At the HSE06 level, a Te atom occupying an In site (Te_In) in melt-quenched amorphous O0.5714In0.1429Ga0.1429Zn0.1429 (remark: this method failed its lab check; a learned potential made the glass; often metastable) shows a site-to-site standard deviation of the ε(+1/0) transition level relative to the valence band maximum of 0.31 eV.